[HSE06] TiCr2AlC2 (chromium titanium aluminum carbide) (P63/mmc, #194): net magnetic moment μ = 0.79 Bohr magnetons per atom